Simulation summary

Compound & System & Theory & Remark & Result \\
\hline
Mg on Ga's site with added H near the interface of Si3N4 on the polar faces of Al0.25Ga0.75N & interface 1: metal-face Al₀.₂₅Ga₀.₇₅N(0001)/Si₃N₄, 3.1 Å into Al₀.₂₅Ga₀.₇₅N & DFT-r2SCAN & one site in one model; its depth differs with its charge; not checked against measurements & binding energy (positive if bound) relative to a free H atom (Fermi level at the VBM of Al0.25Ga0.75N) 4.96 eV; binding energy (positive if bound) relative to a free H atom (Fermi level at mid-gap of Al0.25Ga0.75N) 3.51 eV; binding energy (positive if bound) relative to a free H atom (Fermi level at the CBM of Al0.25Ga0.75N) 2.06 eV \\
C_O + H near the a-Al₂O₃/bixbyite-In₂O₃(001) interface & d_int = 0.4 Å (in a-Al₂O₃, from interface #1) & DFT-r2SCAN & one site in one model; includes a wider rearrangement of the stack; not checked against measurements & binding energy (positive if bound) relative to a free H atom (charge +3 before and after) 3.07 eV; binding energy (positive if bound) relative to a free H atom (charge +2 before and after) 3.03 eV; binding energy (positive if bound) relative to a free H atom (charge +1 before and after) 2.88 eV; binding energy (positive if bound) relative to a free H atom (charge 0 before and after) 4.30 eV \\
a Si vacancy with added H near the interface of SiO2 on the polar faces of 4H-SiC & 0.7 Å into the 4H-SiC from interface 1, the Si face, (0001), of 4H-SiC against SiO2 & HISS & one site in one model; not checked against measurements & binding energy (positive if bound) relative to a free H atom (charge -2 before and after) 4.43 eV; binding energy (positive if bound) relative to a free H atom (charge -3 before and after) 4.52 eV; binding energy (positive if bound) relative to a free H atom (Fermi level at the CBM of 4H-SiC) 4.52 eV \\
C on O's site with added H near the interface of amorphous HfO2 on amorphous InGaZn4O7 & 3.7 Å into the amorphous InGaZn4O7 from interface 1 & HISS & one site in one model; includes a wider rearrangement of the stack; an unsure charge correction; not checked against measurements & binding energy (positive if bound) relative to a free H atom (charge +4 before and after) 0.61 eV \\
substitutional nitrogen (N_O) with additional hydrogen near the a-HfO₂/a-InGa₃Zn₂O₈ heterointerface & d_int = 0.6 Å (in a-InGa₃Zn₂O₈, from interface #1) & HISS & one site in one model; includes a wider rearrangement of the stack; an unsure charge correction; the passivant doesn't stay bonded at the defect; not checked against measurements & binding energy (positive if bound) relative to a free H atom (charge +5 before and after) 3.67 eV; binding energy (positive if bound) relative to a free H atom (Fermi level at the VBM of amorphous InGa3Zn2O8) 6.09 eV; binding energy (positive if bound) relative to a free H atom (Fermi level at mid-gap of amorphous InGa3Zn2O8) 4.19 eV \\
C on O's site with added H near the interface of amorphous Al2O3 on β-Ga2O3(-201) & 0.8 Å on the β-Ga₂O₃ side of interface 1 & DFT-HSE06 & one site in one model; the defect moves or rebonds away from this site; the passivant doesn't stay bonded at the defect; an unsure charge correction; not checked against measurements & binding energy (positive if bound) relative to a free H atom (charge +6 before and after) 1.32 eV; binding energy (positive if bound) relative to a free H atom (Fermi level at the VBM of β-Ga2O3) 5.15 eV; binding energy (positive if bound) relative to a free H atom (Fermi level at mid-gap of β-Ga2O3) 3.05 eV \\
V_O with added H near the a-HfO₂/a-Al₂O₃ interface & d_int = 0.9 Å (in a-HfO₂, from interface #1) & DFT-HSE06 & one site in one model; not checked against measurements & binding energy (positive if bound) relative to a free H atom (charge 0 before and after) 2.17 eV \\
an O vacancy with added H near the interface of Al2SiO5 on GaN(0001) & 0.8 Å into the amorphous Al2SiO5 from interface 1, the Ga face, (0001), of GaN against Al2SiO5 & DFT-r2SCAN & one site in one model; not checked against measurements & binding energy (positive if bound) relative to a free H atom (charge +1 before and after) 3.53 eV; binding energy (positive if bound) relative to a free H atom (Fermi level at the CBM of GaN) 3.36 eV \\
P_Si–H complex near the SiO₂/Si(001) interface (model 3) & depth in Si = 0.3 Å, relative to interface 1 & HISS & one site in one model; not checked against measurements & binding energy (positive if bound) relative to a free H atom (charge +1 before and after) 2.11 eV \\
near-interface V_O–H defect in the o-Hf₀.₅Zr₀.₅O₂(100)/a-SiO₂ stack & d_int = 5.7 Å (in a-SiO₂, from interface #1) & HISS & one site in one model; includes a wider rearrangement of the stack; not checked against measurements & binding energy (positive if bound) relative to a free H atom (charge +1 before and after) 3.06 eV; binding energy (positive if bound) relative to a free H atom (Fermi level at mid-gap of orthorhombic Hf0.5Zr0.5O2) 2.32 eV \\
V_O with added H near the a-Al₂O₃/a-SiO₂ interface & d_int = 5.2 Å (in a-Al₂O₃, from interface #1) & DFT-HSE06 & one site in one model; includes a wider rearrangement of the stack; the carrier is trapped on other atoms nearby; not checked against measurements & binding energy (positive if bound) relative to a free H atom (charge 0 before and after) 2.10 eV \\
N on Si's site with added H near the interface of SiO2 on Si0.75Ge0.25(001) strained to Si & 3.8 Å into the Si0.75Ge0.25 from interface 1 & HISS & one site in one model; not checked against measurements & binding energy (positive if bound) relative to a free H atom (charge -1 before and after) 2.36 eV \\
substitutional carbon (C_O) with additional hydrogen near the a-HfO₂/a-InGaZnO₄ heterointerface & d_int = 6.7 Å (in a-InGaZnO₄, from interface #1) & DFT-r2SCAN & one site in one model; includes a wider rearrangement of the stack; the passivant doesn't stay bonded at the defect; an unsure charge correction; its depth differs with its charge; not checked against measurements & binding energy (positive if bound) relative to a free H atom (charge +4 before and after) 0.93 eV \\
Ge on Ga's site with added H near the interface of Al2O3 on GaN(0001) & interface 1 (Al₂O₃ on Ga-polar GaN(0001)), 3.5 Å into the GaN & DFT-r2SCAN & one site in one model; the passivant doesn't stay bonded at the defect; its depth differs with its charge; not checked against measurements & binding energy (positive if bound) relative to a free H atom (Fermi level at the VBM of GaN) 3.44 eV; binding energy (positive if bound) relative to a free H atom (Fermi level at mid-gap of GaN) 2.26 eV \\
oxygen vacancy with an added hydrogen atom near the interface of SiO₂ deposited on the polar faces of GaN & interface 1, GaN (0001) (Ga face)/amorphous SiO₂, d = 2.5 Å into the SiO₂ & HISS & one site in one model; the passivant doesn't stay bonded at the defect; not checked against measurements & binding energy (positive if bound) relative to a free H atom (charge +1 before and after) 4.07 eV; binding energy (positive if bound) relative to a free H atom (Fermi level at the CBM of GaN) 3.39 eV \\
V_O with added H near the a-Al₂O₃/a-In₃GaZn₂O₈ interface & d_int = 5.2 Å (in a-Al₂O₃, from interface #1) & DFT-r2SCAN & one site in one model; the defect moves or rebonds away from this site; a lower state of another sort isn't counted; a lower structure may be missing; the passivant doesn't stay bonded at the defect; includes a wider rearrangement of the stack; not checked against measurements & binding energy (positive if bound) relative to a free H atom (Fermi level at mid-gap of amorphous In3GaZn2O8) 3.97 eV; binding energy (positive if bound) relative to a free H atom (Fermi level at the CBM of amorphous In3GaZn2O8) 3.38 eV \\